Calculated properties

[DFT (PBEsol)] WCo3GeSi3 (space group R3): volumetric mass density = 8.891 g/cm3, average nearest-neighbour interatomic distance = 2.322 Å, length of lattice vector a = 6.418 Å, c lattice constant = 8.128 Å, mean bond length between the W site and its 13 nearest neighbours = 2.648 Å
[SevenNet-l3i5 (machine-learned potential)] Sr2ZrSnO6 (space group P4/mbm): average volume per atom = 14.1 Å³/atom
[BLYP] ordered NbAs0.25P0.75 (space group C2), under biaxial strain of +0.8% in the (001) plane: calculated E_gap = 0.00 eV
[r²SCAN+rVV10] Mg2ScPO2 (space group I4/mmm), at 4 GPa: N(E) within ~0.2 eV of EF = 0.014 states/eV per atom
[DFT (PBEsol)] Fe4N (tetrairon nitride) (space group Pm-3m): magnetization M = 1.58 μ_B/atom [expt.: saturation moment per atom 1.8 μB (γ', 0 K)]
[PW91] BaPbTi2O6 (space group Pmm2), strained +1.5% in shear between [001] and [010] (remark: doubtful): hole effective mass mh* harmonically averaged over directions = 0.911 m_0
[PET-OMAD-S+D3(BJ) (machine-learned potential)] ordered CaCl1.5Br0.5 (space group P-6m2) (remark: without LO-TO splitting): ω_max(Γ) = 307 cm-1
[DFT (PBEsol)] HfW2TiO8 (space group Cmmm): average volume per atom = 11.3 Å³/atom
[DFT (PBEsol)] Zn2SnGeO6 (space group R3), under biaxial strain of -0.75% in the (10-10) plane: effective mass of electrons = 0.21 m_0
[r2SCAN meta-GGA] NaBiSe2 (space group R-3m): calculated smallest direct gap = 1.608 eV
[DFT (PBEsol)] Sb3GaP4 (space group Cm): formation energy from the elements = 0.03 eV per atom
[PBE+D3(BJ)] ordered W0.25Mo0.75S2 (space group Imm2), under biaxial strain of -0.5% in the (010) plane: length of lattice vector a = 3.134 Å, cell parameter along the b axis = 24.20 Å, c lattice constant = 5.429 Å, volumetric mass density = 5.875 g/cm3, average nearest-neighbour interatomic distance = 2.397 Å, min. Mo–1NN distance = 2.396 Å